Calculated properties

Calculations on AlSnN2Br (I-4m2) with DFT-LDA yield a calculated band gap of 0.29 eV.
Calculations on a slab model of the (11-20) surface of PtCo (thickness ≈ 8 Å, indexed as {110} in the underlying cubic cell, Ir substituted for the outermost Co) with r2SCAN meta-GGA yield a density of states within about 0.2 eV of the Fermi level of 0.929 states/eV per atom, a spin polarisation near the Fermi level of -38.98 % and a largest spin moment on one atom of 2.186 μB.
Calculations on a slab model of the (001) surface of CoRuSi2 (~9 Å thick) with DFT-LDA yield a work function of 4.79 eV.
With r2SCAN meta-GGA, we obtain for a (1 1 0)-oriented surface of Hg2K (Imma, #74) (10.8 Å thin film) a mean distance to the nearest neighbour of 3.211 Å, a distance between the film's outermost nuclei of 10.08 Å and a shortest distance between two atoms of 3.035 Å.
With r2SCAN meta-GGA, we obtain for a (0 0 1)-oriented surface of InI (indium(I) iodide) (Cmcm, #63) (4.7 Å thin film) a surface energy of 0.12 J/m2.
With DFT (PBE), we obtain for a (10-10)-oriented surface of 6H-zinc sulfide (7.8 Å thin film) an ionization energy of 5.12 eV. In the lab, ZnS (phase not stated) shows an ionisation energy of 7.5 eV.
Calculations on the (11-20) surface of Ta2CN (P3m1) (8.1 Å film) with DFT (PBEsol) yield a density of states within about 0.2 eV of the Fermi level of 0.460 states/eV per atom.
With DFT (PBE), we obtain for Li3Cd3Ag6Sn4 (Cm) a mean distance from Li to its 12 nearest neighbours of 3.029 Å and a mean distance from Cd to its 12 nearest neighbours of 3.057 Å.
Calculations on a (1 0 0)-oriented surface of FeMnCaP2 (I-4m2, #119) (3.8 Å thin film) with DFT (PBEsol) (remark: doubtful) yield a surface energy of 2.02 J/m2.
With PET-OMat-S (machine-learned potential), we obtain for a (0 1 0)-oriented surface of ordered NbAs0.5P0.5 (Imm2, #44) (6.8 Å thin film) a surface energy of 2.31 J/m2.
Calculations on ordered Ga0.5Al0.5As (P3m1, #156) with HSE06@PBE yield a calculated band gap of 1.45 eV.
Calculations on the neutral point defect V_S in MgGeSSe (R3m, #160) (supercell of 28 atoms) with DFT (PBE) yield a mean outward shift of the defect site's first shell of neighbours of -0.064 Å and a largest shift of a host atom of 0.438 Å.
Calculations on Rh substituting for Pt in PtSeTe (P3m1) (1 in 9) with PBE+D3(BJ) yield a substitution energy of -0.26 eV.
Calculations on C substituting for N (site 3 of 3) in gamma-P3N5 (Imm2) (1 in 20) with DFT (PBEsol) yield a lattice constant a of 2.632 Å, a lattice constant b of 12.88 Å, a lattice constant c of 4.406 Å, a mean distance from the doped site to its 2 nearest neighbours of 1.677 Å and a change in volume per atom of 0.168 %.
Calculations on a (0 1 0)-oriented surface of In3P2As (Imm2, #44) (12.6 Å thin film) with DFT-LDA (remark: doubtful: it includes the strain energy of another functional's geometry) yield a surface energy of 0.76 J/m2.
Calculations on SnZrS2Se2 (Pm, #6) with PBE+D3(BJ) yield a lattice constant a of 5.944 Å, a lattice constant b of 3.697 Å and a lattice constant c of 6.569 Å.